DFT results

Crystal & System & Functional & Remark & Activation barrier relative to the adsorbed reactant [eV] \\
\hline
reaction H2* → 2 H* on Ru(0001) precovered with 1.9 dmbd per nm² & 1.59 nm² cell, dmbd: 2,3-dimethylbutadiene & r2SCAN+rVV10//rev-vdW-DF2 & the same calculation in rev-vdW-DF2 missed its lab check on clean surfaces' barriers; an adsorbed state may be short-lived & 0.00 \\